Calculated properties

At the DFT-PBE level, a (001)-oriented AlCu surface [Pmmn, orthorhombic] (thickness t = 5.2 Å) shows a specific surface energy of 1.2 J/m2.